## C12H9AgN4O3 (#2)
r2SCAN+rVV10 shifted to the HSE06 gap results
principal refractive index at 589 nm (39° from a): 1.66
index of refraction at 23° to the b-axis for a wavelength of 589 nm: 1.95
refractive index n for 589 nm light polarised at 48° to the c axis: 2.17

## As6MnRu (#12)
r2SCAN results
ωp: 1.11 eV
vF,rms: 3.62 ×10⁵ m/s
figure of merit ρ0λ: 162 ×10⁻¹⁶ Ω m²
min. plasma freq.: 1.06 eV
maximum plasma frequency: 1.17 eV
ρλ product along the best axis: 137 ×10⁻¹⁶ Ω m²

## HfPd6Sn (#123)
r2SCAN results
N(EF) including spin-orbit coupling: 0.19 per eV per atom

## Hf3SnB (Cmcm)
r2SCAN results
volume-normalised absorption cross-section of a small spherical particle in water over 400–700 nm: 15 μm²/μm³
volume-normalised absorption cross-section of a small spherical particle in water over 700–1350 nm: 6.5 μm²/μm³